Within r2SCAN+rVV10, Ge3C3Sb2 (P3m1) is found to have a formation energy from the elements of 0.06 eV/atom.